Crystal & Space group & Case & Theory & Energy relative to the unstrained cell [meV/atom] & Uniaxial stress, positive in tension [GPa] \\
\hline
trigonal AlGa$_5$P$_4$As$_2$ & P3m1 & uniaxial strain ∥ [11$\bar{2}$0]: +0.8% & GFN1-xTB (tight binding) & 0.265 & 0.493 \\